* amorphous Ga-Zn oxide (Ga:Zn = 1:5), Zn atom (bonded to 4 O; 3.96 Å from the defect) at an O vacancy holding one H (charge +1; as H on metal; the missing O was bonded to 1 Ga and 2 Zn; nearest metals Zn at 1.7 Å, Zn at 1.9 Å, Ga at 2.4 Å, Zn at 2.8 Å and Zn at 2.8 Å): r2SCAN (remark: not checked against measurements; a learned potential made the glass; without the cell's charged background, about 0.2 eV higher per unit of positive charge; with the core hole its sign may differ) ΔEB(Zn 1s, initial state) with respect to the pristine-film Zn average 0.66 eV, initial-state ΔBE(Zn 1s) vs. the same atom without the defect 0.22 eV
* indium zinc oxide (amorphous, 1 In per 3 Zn), Zn atom (bonded to 4 O; 3.76 Å from the defect) at an O vacancy (charge +2; the missing O was bonded to 4 Zn; nearest metals Zn at 1.9 Å, Zn at 2.1 Å, Zn at 2.4 Å, Zn at 2.9 Å and Zn at 2.9 Å): r2SCAN (remark: not checked against measurements; a learned potential made the glass; without the cell's charged background, about 0.2 eV higher per unit of positive charge; with the core hole its sign may differ) ΔEB(Zn 1s, initial state) with respect to the pristine-film Zn average -0.10 eV, initial-state ΔBE(Zn 1s) vs. the same atom without the defect 0.20 eV
* gallium zinc oxide (amorphous, 1 Ga per 1 Zn), Zn atom (bonded to 5 O; 2.57 Å from the defect) at an O vacancy holding two H (charge +2; as one H on metal and a hydroxyl; the missing O was bonded to 2 Ga and 1 Zn; nearest metals Ga at 1.5 Å, Zn at 2.4 Å, Ga at 2.5 Å, Zn at 3.1 Å and Zn at 3.3 Å): r2SCAN (remark: not checked against measurements; a learned potential made the glass; without the cell's charged background, about 0.2 eV higher per unit of positive charge; with the core hole its sign may differ) ΔEB(Zn 1s, initial state) with respect to the pristine-film Zn average 0.26 eV, initial-state ΔBE(Zn 1s) vs. the same atom without the defect 0.39 eV
* indium zinc oxide (amorphous, 1 In per 5 Zn), Zn atom (bonded to 4 O; 3.93 Å from the defect) at interstitial H (charge -1; as H on metal; nearest metals Zn at 1.7 Å, Zn at 1.7 Å, Zn at 1.9 Å, Zn at 3.1 Å and Zn at 3.2 Å): r2SCAN (remark: not checked against measurements; a learned potential made the glass; usually not the lowest form at this charge; without the cell's charged background, about 0.2 eV higher per unit of positive charge; with the core hole its sign may differ) ΔEB(Zn 1s, initial state) with respect to the pristine-film Zn average 0.38 eV, initial-state ΔBE(Zn 1s) vs. the same atom without the defect 0.14 eV
* amorphous InGaZnO_x (In/Ga/Zn molar ratio 1/3/6), Zn atom (bonded to 4 O; to 5 O without the defect; 2.53 Å from the defect) at an O vacancy (charge +2; the missing O was bonded to 1 Ga and 3 Zn; nearest metals Zn at 2.3 Å, Zn at 2.5 Å, Zn at 2.6 Å, Ga at 2.8 Å and Zn at 3.2 Å): r2SCAN (remark: not checked against measurements; a learned potential made the glass; includes a lasting rearrangement of the glass; without the cell's charged background, about 0.2 eV higher per unit of positive charge; with the core hole its sign may differ) ΔEB(Zn 1s, initial state) with respect to the pristine-film Zn average -0.21 eV, initial-state ΔBE(Zn 1s) vs. the same atom without the defect 0.15 eV
* indium zinc oxide (amorphous, 1 In per 2 Zn), Zn atom (bonded to 4 O; 3.89 Å from the defect) at interstitial H (charge -1; as H on metal; nearest metals Zn at 1.8 Å, In at 1.9 Å, In at 2.3 Å, Zn at 2.8 Å and Zn at 3.2 Å): r2SCAN (remark: not checked against measurements; a learned potential made the glass; usually not the lowest form at this charge; includes a lasting rearrangement of the glass; without the cell's charged background, about 0.2 eV higher per unit of positive charge; with the core hole its sign may differ) ΔEB(Zn 1s, initial state) with respect to the pristine-film Zn average 0.00 eV, initial-state ΔBE(Zn 1s) vs. the same atom without the defect -0.03 eV
* gallium zinc oxide (amorphous, 1 Ga per 2 Zn), Zn atom (with a share of the trapped electrons; neighbours O at 1.88 and 2.01 Å; nearest metal Ga at 2.34 Å; 1.53 Å from the defect) at an O vacancy (charge 0; the missing O was bonded to 2 Ga and 1 Zn; nearest metals Zn at 1.5 Å, Ga at 1.9 Å, Ga at 2.4 Å, Ga at 2.9 Å and Zn at 3.2 Å): r2SCAN (remark: not checked against measurements; a learned potential made the glass; includes a lasting rearrangement of the glass; with the core hole its sign may differ) ΔEB(Zn 1s, initial state) with respect to the pristine-film Zn average 0.84 eV, initial-state ΔBE(Zn 1s) vs. the same atom without the defect 0.64 eV